[GGA-PBE] ordered PbZr0.5Ti0.5O3 in Pmm2, biaxial ε_∥ = +1.2%, (001) plane: lattice parameter a = 4.073 Å, b-axis lattice constant = 8.066 Å, lattice constant c = 4.362 Å, density = 7.526 g/cm3, mean NN distance = 2.047 Å, shortest Pb nearest-neighbour distance = 2.484 Å
[GGA-PBEsol] wurtzite GaSb, -2.4% strain applied along the [11-20] axis: lattice parameter a = 4.307 Å, lattice constant c = 7.126 Å, density = 5.647 g/cm3, mean NN distance = 2.625 Å, shortest Sb nearest-neighbour distance = 2.625 Å, longest center-to-vertex distance in the Sb coordination polyhedron = 2.652 Å [measured: unstrained GaSb (F-43m): density = 5.6 g/cm³]
[GGA-PBE] ordered KCl0.5Br0.5 in R-3m, biaxial ε_∥ = +1.6%, (0001) plane: lattice parameter a = 4.693 Å, lattice constant c = 22.33 Å, density = 2.264 g/cm3, mean NN distance = 3.263 Å, shortest Br nearest-neighbour distance = 3.337 Å, longest center-to-vertex distance in the Br coordination polyhedron = 3.337 Å
[r²SCAN] NaAuC2N2 in R-3, P = 2.5 GPa: lattice parameter a = 6.197 Å, lattice constant c = 25.52 Å, density = 4.789 g/cm3, mean NN distance = 1.510 Å, shortest Na nearest-neighbour distance = 2.399 Å, longest center-to-vertex distance in the Na coordination polyhedron = 2.481 Å